Simulation summary

| Formula | Space group | System | Method | Result |
|---|---|---|---|---|
| IrTa | No. 51 | titanium at the iridium position (site 1 of 2), 1 in 12 | r2SCAN | lattice parameter along the a axis 13.83 Å; lattice parameter b 2.895 Å; lattice parameter c 4.794 Å; mean distance between the dopant and its 12 nearest neighbours 2.869 Å; volume change per atom 0.829 % |
| CoLi<sub>2</sub>GeS<sub>4</sub> | No. 7 | iron at the cobalt position, 1 in 4 | r2SCAN | lattice parameter along the a axis 6.226 Å; lattice parameter b 6.539 Å; lattice parameter c 9.988 Å; mean distance between the dopant and its 4 nearest neighbours 2.317 Å; volume change per atom 0.406 % |
| Ga5Al3P8 | Pm | N substituting for P (site 1 of 8), 1 in 16 | r2SCAN | lattice parameter along the a axis 6.614 Å; lattice parameter b 3.822 Å; lattice parameter c 12.66 Å; mean distance between the dopant and its 4 nearest neighbours 2.070 Å; volume change per atom -3.335 % |
| Zn<sub>11</sub>NiMg | No. 2 | - | r2SCAN | lattice parameter along the a axis 4.989 Å; lattice parameter b 6.552 Å; lattice parameter c 6.690 Å |
| InSc<sub>2</sub>YN<sub>4</sub> | No. 47 | gallium at the indium position, 1 in 4 | r2SCAN | lattice parameter along the a axis 3.274 Å; lattice parameter b 4.687 Å; lattice parameter c 6.477 Å; mean distance between the dopant and its 6 nearest neighbours 2.228 Å; volume change per atom -1.580 % |
| In<sub>2</sub>Ag<sub>7</sub>Au<sub>3</sub> | No. 10 | - | r2SCAN | lattice parameter along the a axis 3.873 Å; lattice parameter b 4.178 Å; lattice parameter c 14.72 Å |
| orthorhombic ZnSiN2 | Pna21 | Pb substituting for Si, 1 in 8 | HSE06 | lattice parameter along the a axis 5.336 Å; lattice parameter b 6.335 Å; lattice parameter c 5.093 Å; mean distance between the dopant and its 4 nearest neighbours 2.087 Å; volume change per atom 4.500 % |
| In<sub>5</sub>PdCa | No. 123 | - | r2SCAN | lattice parameter along the a axis 4.703 Å; lattice parameter c 7.527 Å |